DFT results

DFT (PBEsol) predicts that H interface diffusion at the Cu(111) ∥ α-Al2O3(0001) CSL interface (Al-terminated) (domain-matched at 13:4 surface unit cells, 13.9° twist, Al2O3 carrying strains of -4.2% and -4.2%) (remark: the same calculation in r2SCAN missed its lab check; an idealized interface; the cell's two interfaces act on each other across the thin layer) has a segregation energy relative to the most stable site in bulk Cu (negative = favourable) of -0.52 eV.